compound & system & theory & remark & result \\
\hline
NbNi3 contact on 4H-SiC(0001) & - & r²SCAN with HSE06 band edges & this method failed its lab check & n-type Schottky barrier height 1.52 eV; p-type Schottky barrier height 1.62 eV \\
Sn substituting for Si at the PtSi(001)/Si(001) interface & 0.84×10¹⁴/cm² & DFT (r2SCAN) & the Fermi level reaches a band edge; an idealized interface; this method failed its lab check & electron barrier height 0.74 eV; p-type Schottky barrier height 0.04 eV \\
Au(001)/zircon-structured YPO4(100) interface & - & r²SCAN+rVV10 with HSE06 band edges & - & n-type Schottky barrier height 4.30 eV \\
CuPd(110) on LiCl(110) (rock salt structure) & - & r²SCAN+rVV10 with HSE06 band edges & - & n-type Schottky barrier height 4.10 eV \\
Cmcm VB(001) on Fdd2 TiP2S6(100) & - & r²SCAN+rVV10 with HSE06 band edges & this method failed a lab check: a barrier's change between two metals on one substrate & n-type Schottky barrier height 0.65 eV; p-type Schottky barrier height 1.68 eV \\
Os(10-10)/single-layer GaS contact & - & r²SCAN+rVV10 with HSE06 band edges & the sheet didn't stay whole; this method failed a lab check: a barrier's change between two contacts, against spectra & n-type Schottky barrier height 1.006 eV; p-type Schottky barrier height 2.269 eV \\
Ru2B3 contact on diamond(100) & - & r²SCAN with HSE06 band edges & this method failed its lab check & n-type Schottky barrier height 4.91 eV; p-type Schottky barrier height 0.38 eV \\
ZrRuSi contact on GaSb(100) & - & r²SCAN with HSE06 band edges & this method failed its lab check & n-type Schottky barrier height 0.53 eV; p-type Schottky barrier height 0.01 eV \\